Simulation summary

r2SCAN+rVV10 run on ordered Mg₀.₅Cd₀.₅Te (P4̄m2, #115) finished: volume = 34.0 Å^3/atom
r2SCAN run on intermetallic Ti₂Al₃ (P4/m, #83) finished: volume = 15.9 Å^3/atom